At the PBEsol level, Cd₄MgS₄Se (R3m, rhombohedral) (+1.6% biaxial strain in the (11-20) plane) shows a softest optical mode frequency at q = 0 (negative if unstable) of 28.93 1/cm.
At the r2SCAN level, LaZrNbO₆ (P312, trigonal) shows a softest optical mode frequency at q = 0 (negative if unstable) of 61.24 1/cm, an average ε_∞ of 4.380, an orientationally averaged refractive index in the long-wavelength limit of 2.093 and a n_e − n_o of -0.197.
At the r2SCAN level, VRhSb (F-43m) (at 2.5 GPa) shows a softest optical mode frequency at q = 0 (negative if unstable) of 206.5 1/cm.
At the PBEsol level, Pt₆GaSb (Fm-3m, cubic) shows a softest optical mode frequency at q = 0 (negative if unstable) of -53.29 1/cm.
According to rVV10, MoF₂Cl₂ (P2/c, monoclinic) (at 4.5 GPa) has a softest optical mode frequency at q = 0 (negative if unstable) of 82.97 1/cm.
At the HSE06 level, ordered MgAs₀.₅P₃.₅ (P1, triclinic) (-1% biaxial strain in the (001) plane) shows a softest optical mode frequency at q = 0 (negative if unstable) of 120.7 1/cm.
According to r²SCAN+D3(BJ), TaReS₃Se (P3m1, trigonal) has a softest optical mode frequency at q = 0 (negative if unstable) of 23.36 1/cm.
According to r2SCAN, Rb₂CaCdAs₂ (P-4m2, tetragonal) has a softest optical mode frequency at q = 0 (negative if unstable) of 63.50 1/cm, an orientation-averaged phonon thermal conductivity at 300 K of 1.456 W/(m·K), an in-plane (⊥ c) lattice thermal conductivity at 300 K of 1.738 W/(m·K), a c-axis phonon thermal conductivity κ_ph at T = 300 K of 0.892 W/(m·K) and a directionally averaged lattice thermal conductivity at 300 K without isotope scattering of 1.466 W/(m·K).
According to r2SCAN, TiAl2 (Cmmm) (-3% biaxial strain in the (100) plane, other dimensions held) has a softest optical mode frequency at q = 0 (negative if unstable) of 235.8 1/cm.
According to HSE06, Ti₅Al₂ (C2/m, monoclinic) (at 6 GPa) has a softest optical mode frequency at q = 0 (negative if unstable) of 175.6 1/cm.
At the PBEsol level, ScAsS2 (P1) shows a softest optical mode frequency at q = 0 (negative if unstable) of 64.53 1/cm.
According to PBEsol, CdCu (P4/mmm) has a softest optical mode frequency at q = 0 (negative if unstable) of 164.5 1/cm.
According to r2SCAN, TaAu₂ (I4/mmm, tetragonal) has a softest optical mode frequency at q = 0 (negative if unstable) of 113.8 1/cm.
According to LDA, NaYSSe (R3m, rhombohedral) has a softest optical mode frequency at q = 0 (negative if unstable) of 132.8 1/cm.
At the HSE06 level, TiRuRhGe (F-43m, cubic) shows a softest optical mode frequency at q = 0 (negative if unstable) of 74.03 1/cm.
At the PBEsol level, HfZrVN₃ (P3m1, trigonal) (remark: not the ground state; doubtful) shows a softest optical mode frequency at q = 0 (negative if unstable) of 127.3 1/cm.
At the vdW-DF2 level, HfRuIrAl (F-43m, cubic) (+1% uniaxial strain along [111]) shows a softest optical mode frequency at q = 0 (negative if unstable) of 148.3 1/cm.
At the r2SCAN level, ZrSi2CGe2 (Imm2) shows a softest optical mode frequency at q = 0 (negative if unstable) of 54.90 1/cm.
According to PBEsol, Y2Ni2Ga (Immm) has a softest optical mode frequency at q = 0 (negative if unstable) of 127.9 1/cm.
According to MACE-MPA-0 (machine-learned potential), CaRhCoP₂ (I-4m2, tetragonal) (+1.5% shear strain between [110] and [001]) has a softest optical mode frequency at q = 0 (negative if unstable) of 115.1 1/cm.
At the r2SCAN level, Sr₃InO (Pm-3m, cubic) shows a softest optical mode frequency at q = 0 (negative if unstable) of 82.24 1/cm.
At the PET-OMAD-S (machine-learned potential) level, Al4NP3 (Amm2) shows a softest optical mode frequency at q = 0 (negative if unstable) of 88.17 1/cm.
At the PBEsol level, FeAu₂Sb (I4/mmm, tetragonal) (remark: not the ground state) shows a softest optical mode frequency at q = 0 (negative if unstable) of 33.51 1/cm.
According to r2SCAN, ordered Si₂.₅Ge₀.₅C₂ (Cm, monoclinic) has a softest optical mode frequency at q = 0 (negative if unstable) of 135.5 1/cm.
At the PBEsol level, TiCoGe (P-62m, hexagonal) (+1.2% biaxial strain in the (0001) plane) shows a softest optical mode frequency at q = 0 (negative if unstable) of -36.69 1/cm.
At the PET-MAD-S 1.6 (machine-learned potential) level, Li₂ThPbSe₄ (P2/m, monoclinic) shows a softest optical mode frequency at q = 0 (negative if unstable) of 36.20 1/cm.
According to PBEsol, Mo₂W₇ (P-3m1, trigonal) has a softest optical mode frequency at q = 0 (negative if unstable) of 110.9 1/cm, a basal-plane resistivity due to electron-phonon scattering at 300 K of 6.116 micro-ohm cm, a phonon resistivity ρ_ph parallel to c at T = 300 K of 5.893 micro-ohm cm, an electron-phonon coupling constant λ of 0.300 and an electron mean free path at 300 K of 15.07 nm.
At the SevenNet-0 (machine-learned potential) level, LaYIr4 (F-43m) shows a softest optical mode frequency at q = 0 (negative if unstable) of 40.99 1/cm.
According to PBEsol, LaAl₂Si₂ (P-3m1, trigonal) (+3% biaxial strain in the (0001) plane, other dimensions held) has a softest optical mode frequency at q = 0 (negative if unstable) of 123.9 1/cm.
At the EAM (force field) level, ZrFe4Au (F-43m) (-1% biaxial strain in the (001) plane) shows a softest optical mode frequency at q = 0 (negative if unstable) of 131.6 1/cm.
According to PBEsol, ilmenite-type zinc metatitanate (R-3, rhombohedral) (+0.75% uniaxial strain along [0001]) has a softest optical mode frequency at q = 0 (negative if unstable) of 133.2 1/cm, an average ε_∞ of 5.887, an orientationally averaged refractive index in the long-wavelength limit of 2.426 and a n_e − n_o of -0.228.
At the PBEsol level, Mg2PdO4 (Cmmm) shows a softest optical mode frequency at q = 0 (negative if unstable) of 164.9 1/cm, an average ε_∞ of 4.839 and an orientationally averaged refractive index in the long-wavelength limit of 2.200.